{"formula": "Ce-doped orthorhombic Pbcn HfO₂ with 6.25% of cation sites doped", "case": "clamped to the polar phase's (001) plane at +2% biaxial strain, in its own lowest orientation, one quasi-random Hf30Ce2O64 cell", "xc": "DFT-PBEsol", "remark": "not checked against measurements", "shortest edge of the pseudocubic cell [Å]": 5.146, "middle edge of the pseudocubic cell [Å]": 5.352, "longest edge of the pseudocubic cell [Å]": 5.531}
{"formula": "P21/c-phase HfO₂ with 12.5% of the cation sites taken by Al and 6.25% of the anion sites taken by F", "case": "stress-free, one quasi-random Hf28Al4O60F4 cell", "xc": "DFT-r2SCAN", "remark": "not checked against measurements", "shortest edge of the pseudocubic cell [Å]": 5.075, "middle edge of the pseudocubic cell [Å]": 5.097, "longest edge of the pseudocubic cell [Å]": 5.329}
{"formula": "antipolar o-phase of HfO₂ with space group P 2_1/b 2_1/c 2_1/a (Pbca)", "case": "clamped to the polar phase's (111) plane at -2% biaxial strain, in its own lowest orientation", "xc": "DFT-r2SCAN", "remark": "not checked against measurements", "shortest edge of the pseudocubic cell [Å]": 4.974, "middle edge of the pseudocubic cell [Å]": 5.027, "longest edge of the pseudocubic cell [Å]": 5.194}
{"formula": "ZrO₂ + 3.12 at.% Ba (cation basis), orthorhombic Pbca, antipolar, with 1.56% of O sites empty to balance the dopant charge", "case": "clamped to the polar phase's (111) plane at -3% biaxial strain, in its own lowest orientation, one quasi-random Zr31BaO63 cell", "xc": "DFT (LDA)", "remark": "not checked against measurements", "shortest edge of the pseudocubic cell [Å]": 4.948, "middle edge of the pseudocubic cell [Å]": 5.017, "longest edge of the pseudocubic cell [Å]": 5.167}
{"formula": "monoclinic P21/c Hf₀.₅Zr₀.₅O₂ with 3.12% cation-site Zn doping and 1.56% of O sites vacant for charge compensation", "case": "stress-free, one quasi-random Zr16Hf15ZnO63 cell", "xc": "r²SCAN+rVV10", "remark": "not checked against measurements", "shortest edge of the pseudocubic cell [Å]": 5.116, "middle edge of the pseudocubic cell [Å]": 5.195, "longest edge of the pseudocubic cell [Å]": 5.284}
{"formula": "Ge-doped t-ZrO₂ (P42/nmc) with 3.12% cation substitution and 1.56% of O sites vacant, the vacancies left uncompensated", "case": "stress-free, one quasi-random Zr31GeO63 cell", "xc": "DFT-HSE06", "remark": "not checked against measurements", "shortest edge of the pseudocubic cell [Å]": 5.075, "middle edge of the pseudocubic cell [Å]": 5.075, "longest edge of the pseudocubic cell [Å]": 5.202}
{"formula": "monoclinic P21/c HfO₂ with 12.5% cation-site La doping and 3.12% of O sites vacant for charge compensation", "case": "clamped to the polar phase's (111) plane at +2% biaxial strain, in its own lowest orientation, one quasi-random Hf28La4O62 cell", "xc": "DFT-PBEsol", "remark": "not checked against measurements", "shortest edge of the pseudocubic cell [Å]": 5.036, "middle edge of the pseudocubic cell [Å]": 5.173, "longest edge of the pseudocubic cell [Å]": 5.341}
{"formula": "non-polar orthorhombic (Pbcn) HfO2 with Ti on 25% of the cation sites", "case": "stress-free, one quasi-random Hf24Ti8O64 cell", "xc": "r²SCAN+rVV10", "remark": "not checked against measurements", "shortest edge of the pseudocubic cell [Å]": 4.820, "middle edge of the pseudocubic cell [Å]": 5.118, "longest edge of the pseudocubic cell [Å]": 5.657}
{"formula": "P21/c phase of ZrO₂", "case": "clamped to the polar phase's (101) plane at -3% biaxial strain, in its own lowest orientation", "xc": "DFT (LDA)", "remark": "not checked against measurements; the monoclinic phase is strongly distorted", "shortest edge of the pseudocubic cell [Å]": 4.866, "middle edge of the pseudocubic cell [Å]": 5.187, "longest edge of the pseudocubic cell [Å]": 5.416}
{"formula": "tetragonal (P42/nmc) ZrO2 with La on 12.5% of the cation sites and compensating vacancies on 3.12% of the O sites, with the dopants clustered on neighbouring sites", "case": "stress-free, Zr28La4O62 cell", "xc": "r²SCAN+rVV10", "remark": "not checked against measurements; the tetragonal cell is distorted, and is tetragonal only on average", "shortest edge of the pseudocubic cell [Å]": 5.164, "middle edge of the pseudocubic cell [Å]": 5.175, "longest edge of the pseudocubic cell [Å]": 5.244}
{"formula": "tetragonal (P42/nmc) ZrO2 with La on 6.25% of the cation sites and W on 3.12% of the cation sites", "case": "stress-free, one quasi-random Zr29La2WO64 cell", "xc": "DFT-r2SCAN", "remark": "not checked against measurements", "shortest edge of the pseudocubic cell [Å]": 5.135, "middle edge of the pseudocubic cell [Å]": 5.135, "longest edge of the pseudocubic cell [Å]": 5.259}
{"formula": "La/Nb co-substituted HfO₂ (monoclinic, P21/c) with cation fractions of 3.12% and 3.12%, respectively", "case": "stress-free, one quasi-random Hf30LaNbO64 cell", "xc": "r²SCAN+rVV10", "remark": "not checked against measurements", "shortest edge of the pseudocubic cell [Å]": 5.106, "middle edge of the pseudocubic cell [Å]": 5.202, "longest edge of the pseudocubic cell [Å]": 5.262}